First-principles data

According to RPBE//rev-vdW-DF2, CH3CH2CH3(a) → CH3CH2CH2(a) + H(a) on the Mo(111) facet (remark: not checked against measurements) has a reaction energy for separately adsorbed reactants and products of -0.01 eV.